Computed values

HSE06 run on Au2BiK4P [Amm2], +2% uniaxial strain along [100] finished: calculated E_g = 1.5 eV
HSE06 run on IrLiSe2 [P-3m1], at 4 GPa finished: calculated E_g = 1.5 eV
HISS run on C20H16 [P-1], at 3 GPa finished: calculated E_g = 3.9 eV
LDA run on CSi5 [R32], +0.5% biaxial strain in the (0001) plane (remark: doubtful: the gap is so narrow that the bands may be crossed or inverted) finished: calculated E_g = 0.1 eV
r2SCAN run on Sc3Hf2TaRu6 [Cmmm] finished: calculated E_g = 0.0 eV
PBEsol run on Cd2HgTe3 [I4/mmm] finished: calculated E_g = 0.0 eV
r2SCAN+rVV10 run on PtS8Sn2Ta [P3m1] finished: calculated E_g = 0.0 eV
HSE06 run on As8Ga3In5 [Pmm2], Pmm2 order with 38% unlike pairs finished: calculated E_g = 0.6 eV
PBEsol run on CsKNb2O6 [Amm2], on the lattice of RbKNb2O6 finished: calculated E_g = 2.0 eV
mBEEF run on C3H6N10O3 [P1] finished: calculated E_g = 1.5 eV
HSE06+D3(BJ) run on Mo3NbS2Se6 [P-6m2] finished: calculated E_g = 0.0 eV
HISS run on NpPd2Si2 [I4/mmm] finished: calculated E_g = 0.0 eV
AK13 run on C3H6MoN2O6 [P21/m], at 3 GPa finished: calculated E_g = 2.8 eV
HSE06 run on CuNi2Sn [Ama2], at 4 GPa finished: calculated E_g = 0.0 eV
MN15 run on MgBeSi2As4 [I-4], -3% biaxial strain in the (001) plane finished: calculated E_g = 3.0 eV
PBEsol+D3(BJ) run on C9H5N [P-1] finished: calculated E_g = 3.0 eV
evGW0@r2SCAN run on Ge2MgO5 [P-1] finished: calculated E_g = 5.5 eV
PBEsol run on AlB2In5N8 [P3m1], at 3 GPa finished: calculated E_g = 0.0 eV
HSE06 run on IPdSr2 [P21/m] finished: calculated E_g = 0.0 eV
LDA run on C5Cl3MnO5Sn [P21/c], +1% biaxial strain in the (001) plane finished: calculated E_g = 3.4 eV
HSE06 run on Pb10SSeTe8 [C2/m] finished: calculated E_g = 0.7 eV
HSE06 run on Mg2PtPd3 [Cmmm], +0.75% biaxial strain in the (001) plane finished: calculated E_g = 0.0 eV
HSE06 run on AlMnNbNi [F-43m], on the lattice of NbMnIrAl finished: calculated E_g = 0.0 eV
HSE06 run on AgCsS3 [C2/c], +2% biaxial strain in the (001) plane, other dimensions held finished: calculated E_g = 2.5 eV
r2SCAN run on Al3Co2Fe3 [R3m], at 12 GPa (remark: doubtful) finished: calculated E_g = 0.0 eV
rev-vdW-DF2 run on Cu3Ni2 [Immm] finished: calculated E_g = 0.0 eV
GW (G₀W₀@r2SCAN) run on C5H4P2O3Se2 [P-1] finished: calculated E_g = 3.7 eV
PBEsol run on VPt2Al4 [R-3m], +3% uniaxial strain along [1-100] (remark: not the ground state) finished: calculated E_g = 0.0 eV
PBEsol run on AlIn3P2Sb2 [Amm2] (remark: doubtful: the gap is so narrow that the bands may be crossed or inverted) finished: calculated E_g = 0.0 eV
HSE06 run on Mn2GeBr6 [P-31c] finished: calculated E_g = 4.1 eV
rev-vdW-DF2 run on CrPdTe4 [P2/m] finished: calculated E_g = 0.0 eV
SCAN run on C4HfOZr4 [I4/mmm] finished: calculated E_g = 0.0 eV